Simulation summary

tetragonal Pd2ZrMg [P4/mmm, tetragonal]
functional: PBEsol
remark: doubtful
resistivity at 300 K: 24.6 μΩ cm

Ca2Si3GeO10 [P-1]
functional: r2SCAN
mean distance from Si to its 4 nearest neighbours: 1.682 Å

WPd3 [I4/mmm], at 2.5 GPa
functional: PBEsol
lowest optical phonon at the zone centre (negative if imaginary): 127.5 cm⁻¹

monoclinic In2CdSiAs3P [Cm, monoclinic]
functional: PBEsol
mean electron mass: 0.03 electron masses

rhombohedral ordered Hg0.8Mg0.2S [R3m, rhombohedral]
functional: HSE06
computed smallest direct gap: 0.786 eV

rhombohedral Zr3Te5Se [R3, rhombohedral]
functional: LDA
density of states within about 0.2 eV of the Fermi level: 0.285 states/eV per atom

orthorhombic bismuth metasilicate [Cmc21, orthorhombic], +1.2% shear, axes [001] and [010]
functional: r2SCAN
static permittivity: 34.2
observed: unstrained Bi2SiO5 (orthorhombic, Cmc21): static permittivity = 30

Ni2B [P-62m]
functional: HISS
computed band gap: 0.00 eV
observed: Ni2B (I4/mcm): band gap = 0 eV (metallic, no gap)